Formula  Space group  Case  Functional  Remark  Result
unsupported (1̄11) nanosheet comprising 5 cationic layers of m-HfO₂ (P21/c)  -  with 3 adsorbed NH₃ per face in a 44 Å² surface unit cell  r2SCAN+rVV10  not checked against measurements  average bond distance in metal layer 1 counting inward from the surface (mean of top and bottom) 2.139 angstrom; average bond distance in metal layer 2 counting inward from the surface (mean of top and bottom) 2.124 angstrom; average bond distance in metal layer 3 counting inward from the surface (mean of top and bottom) 2.124 angstrom
amorphous 5:1:6 indium-gallium-zinc oxide  -  O atom (neighbours Zn at 1.91 Å (which has 3 O), Zn at 1.97 Å (4 O), Zn at 2.03 Å (4 O), Zn at 2.07 Å (4 O); 2.57 Å from the defect) at an O vacancy holding one H (charge -1; as H on metal; the missing O was bonded to 1 In, 1 Ga and 2 Zn; nearest metals Zn at 2.0 Å, In at 2.1 Å, Zn at 2.3 Å, Ga at 2.4 Å and Zn at 2.9 Å)  r²SCAN  such values missed their lab check; a learned potential made the glass; it may ionize in a larger cell; metals trap two of the electrons, and in HSE06 such forms are almost never as stable as charge +1; the sign means little, as η is near 1  nuclear quadrupole coupling constant C_Q of ¹⁷O 1.55 MHz; asymmetry ηQ of the quadrupole coupling tensor 0.99
Al₇Ca₃Cu₂  R3̄m, #166  r2SCAN-relaxed structure  LAK  -  ballistic-limit conductance per cross-sectional area, current crossing the (0001) plane 0.336 ×10¹⁵ S/m²; ballistic-limit conductance per cross-sectional area, current crossing the (101̄0) plane 0.506 ×10¹⁵ S/m²; ballistic-limit conductance per cross-sectional area, current crossing the (112̄0) plane 0.517 ×10¹⁵ S/m²; ballistic-limit conductance per cross-sectional area, current crossing the (101̄1) plane 0.500 ×10¹⁵ S/m²
gas-phase reaction SnCl3(OtBu) → SnCl3 + OtBu  -  -  PBE0-D3(BJ)  -  r(Sn-O), leaving ligand, reactant geometry 1.927 angstrom; total Wiberg-Mayer bond order to the dissociating ligand 0.78; relaxed stretching force constant of the bond being broken 351 N/m; Q_Bader(L), L = leaving ligand, reactant geometry -0.56 e; bond snapping energy (electronic, unrelaxed fragments) 309 kJ mol⁻¹
zinc-blende AsIn  -  tin atom occupying an arsenic lattice site, q = -1, defect density 1×10²⁰ cm⁻³, without phonon-carrier scattering  r2SCAN + T-matrix and Boltzmann transport  this method missed its lab check on dopants that give free carriers; the host's gap nearly or wholly closes in this functional  average phonon-defect scattering rate at 0.5 THz due to the mass difference only 0.0096 ns⁻¹; average phonon-defect scattering rate at 1 THz due to the mass difference only 0.29 ns⁻¹; average phonon-defect scattering rate at 1.5 THz due to the mass difference only 4.3 ns⁻¹; average phonon-defect scattering rate at 2 THz due to the mass difference only 2.0 ns⁻¹
bare Cu(111)  -  Si atom (bonded to H and 3 C) of intact adsorbed SiHMe3, coverage 1.14 per nm²  RPBE ΔSCF on r2SCAN+rVV10 geometries  not checked against measurements  core-level Si 2p3/2 binding-energy shift (relative to Si bonded to H and 3 C in gaseous SiHMe3, after adding the adsorbate-free surface's work function) -1.03 eV
glassy InGaZnO₄  -  O atom (bonded to 1 In and 3 Zn; 3.22 Å from the defect) at an O vacancy holding one H (charge -1; as H on metal; the missing O was bonded to 2 In, 1 Ga and 1 Zn; nearest metals Zn at 1.6 Å, Ga at 2.2 Å, In at 2.4 Å, Ga at 3.1 Å and In at 3.3 Å)  HSE06 on r2SCAN geometries  such values missed their lab check; a learned potential made the glass; metals trap two of the electrons, and in HSE06 such forms are almost never as stable as charge +1  nuclear quadrupole coupling constant C_Q of ¹⁷O 3.10 MHz
regular C-C bond with added F near the interface of SiO2 on the polar faces of 4H-SiC (model 4)  -  interface 1 (SiO₂ on the silicon face, (0001), of 4H-SiC), 1.1 Å into the 4H-SiC  HISS  one site in one model; the defect moves or rebonds away from this site; the passivant doesn't stay bonded at the defect; not checked against measurements  binding energy with respect to atomic F (positive = exothermic binding), q = +1 → +1 4.21 eV; E_bind relative to an isolated F atom (Fermi energy at the 4H-SiC VBM, positive for exothermic binding) 2.99 eV
Ni adatom on free-standing monolayer 2H-WSe₂  -  -  HSE  a hybrid suits the metal reservoir poorly; not checked against measurements  formation enthalpy of the neutral defect with respect to fcc Ni 2.02 eV
O-site F in amorphous In-Zn mixed oxide ([In]:[Zn] = 5:1)  -  at an O site with original In–O bond lengths of 2.10, 2.11 and 2.15 Å, EF at the CBM, referenced to ½F₂ and ½O₂  HSE06 (relaxed in HSE06)  a learned potential made the glass; not checked against measurements; one site in one model; may include the glass's own relaxation  ΔEf (charge +1) -1.56 eV
W  Im3̄m, #229  Hf substituting for W at the unstable stacking fault for 1/2[111̄] slip on (112)  RPBE on r2SCAN geometries  not checked against measurements  ΔE_seg (site adjacent to the fault plane, nearest position, negative = segregation favored) -0.187 eV
alpha-AlF₃  -  interstitial magnesium atom, atoms exchanged with reservoirs of the pure elements  HSE  a lower state may be missing; the guest may have taken a host atom's site; not checked against measurements  formation energy at the VBM for charge state 0 4.30 eV
the aqueous cleavage of the Si-Ge bond of SiH(OH)2-GeH3 (a cluster model of SiGe) by water  -  3 further explicit waters, in pure water, an alternative to the lowest path found, direct path with no adduct  ωB97M-V/C-PCM//B3LYP-D4  this method missed its lab check; ωB97M-V's barriers for Ge and SiGe are far above those from measured etch rates  largest free energy barrier at 25 °C measured from the reactants or any preceding minimum 82.6 kJ mol⁻¹
HCl + Ga(OH)₂(AsH₂)(H₂O) → AsH₃ + GaCl(OH)₂(H₂O) (in water)  -  in pure water, 1 M undissociated molecules, continuum solvation only  DLPNO-CCSD(T)/CBS//B3LYP-D4 plus ωB97M-V/SMD solvation  checked against only a few measurements  change in Gibbs energy on reaction at 25 °C -65.4 kJ mol⁻¹
aqueous conversion of [Cu(NH2OH)2(H2O)4]²⁺ (octahedral, doublet, ligand bound by 1 O on N and 1 amine N, protonated at O on N and amine N) to [Cu(NH2OH)2(H2O)4]²⁺ (octahedral, doublet, ligand bound by 2 amine N, protonated at O on N ×2)  -  ligand, in any protonation state: hydroxylamine  LC-ωPBE-D3(BJ)/SMD//B3LYP-D4 with no outer waters  not checked against measurements  standard Gibbs energy change (ΔG°, 25 °C) 0.7 kJ mol⁻¹
aqueous cleavage of the Si-Sb bond of SiH2(OH)-SbH2 (a cluster model of antimony-doped silicon) by F⁻  -  3 extra explicit H2O, [etchant] = 1 M, associative pathway  ωB97M-V/SMD//B3LYP-D4  this method missed its lab check  gas-phase electronic contribution to ΔG‡ at 25 °C -92.0 kJ mol⁻¹; implicit-solvent correction to the activation free energy at 25 °C 65.6 kJ mol⁻¹; zero-point energy contribution to the Gibbs free energy of activation at 25 °C 12.0 kJ mol⁻¹; thermal contribution to the activation enthalpy (excluding zero-point energy) at 25 °C -2.7 kJ mol⁻¹; activation entropy term −TΔS‡ at 25 °C 58.8 kJ mol⁻¹
amorphous 1:1:2 indium-gallium-zinc oxide  -  Zn atom (bonded to 4 O; 2.92 Å from the defect) at interstitial H (charge -1; as H on metal; nearest metals In at 1.8 Å, In at 1.9 Å, Zn at 2.2 Å, Zn at 2.9 Å and Zn at 3.2 Å)  r²SCAN  not checked against measurements; a learned potential made the glass; usually not the lowest form at this charge; includes a lasting rearrangement of the glass; without the cell's charged background, about 0.2 eV higher per unit of positive charge; with the core hole its sign may differ  initial-state Zn 1s core-level shift (CLS) from the mean Zn binding energy in the defect-free film -0.22 eV; initial-state zinc 1s core-electron binding energy minus that of the same atom without the defect -0.14 eV
N vacancy near the interface of Si₃N₄ on the polar faces of Al₀.₂₅Ga₀.₇₅N  -  1.8 Å deep in a-Si₃N₄ on N-face Al₀.₂₅Ga₀.₇₅N (0001̄), interface 2, 3 Si neighbours, Fermi level at the Al₀.₂₅Ga₀.₇₅N valence-band maximum, chemical potential from the N₂ molecule  HSE  one site in one model; the carrier is trapped on other atoms nearby; not checked against measurements  ΔEf, charge state 0 3.57 eV
dissociative attachment of a free electron to NbFCl₂ (gas phase, products NbFCl⁻ and Cl)  -  -  B2GP-PLYP-D3(BJ)//ωB97X-D3(BJ)  not checked against measurements; a ground state's spin is unsure  thermochemical onset at 0 K 3.27 eV
isolated system of one neutral sulfur atom and one neutral iron atom  -  lowest-lying state found, central collision (b = 0), energy in the centre-of-mass frame  scalar-relativistic PBE0  not checked against measurements  distance of closest approach at 1000 eV 0.4675 angstrom; distance of closest approach at 3000 eV 0.3116 angstrom
Ru2Al3  I4/mmm  Cl trapped at a vacancy of Ru, Cl next to 4 Ru and 5 Al, one Al atom moved from its own site to a site of Ru  r²SCAN  -  lowest of the three local vibrational mode energies of Cl (host atoms fixed) 36 meV; second-lowest of the three local vibrational mode energies of Cl (host atoms fixed) 39 meV; ħω_max of the three Cl modes (fixed host) 39 meV
clean (0001) facet of α-Al₂O₃  -  reaction Al* + NbCl5(g) → [1 Nb in Al's place, with 2 Cl adsorbed]* + AlCl3(g) at a top Al atom (originally bonded to 3 O), lateral cell area of 1.37 nm²  HSE06-D3(BJ)//r2SCAN+rVV10  not checked against measurements  reaction energy of the conversion -2.34 eV
the aqueous cleavage of the Si-Si bond of SiH(OH)-SiH2 in the ring SiH(OH)(SiH2)3 (a cluster model of amorphous silicon) by water  -  3 further explicit waters, in pure water, direct path with no adduct  PBE0-D3(BJ)/SMD//B3LYP-D4  this method missed its lab check  largest free energy barrier at 25 °C measured from the reactants or any preceding minimum 64.8 kJ mol⁻¹; log10(k_Eyring/s⁻¹) per bond at 25 °C in pure water 1.4
Si0.5Ge0.5(100)-(2×1), with one H on each dimer atom, then modified (added HCl: 1.6 per nm²)  -  recoil ejection of Cl from the surface, kick along the outward normal to the Cl atom, which has 1 Cl-Si bond to the surface and is outermost, 1.22 nm² cell at 0 K  r²SCAN  -  r(Cl–Si) of the bond to the substrate prior to the kick 2.07 angstrom; net atomic charge from Bader analysis of the Cl atom about to be kicked -0.76 e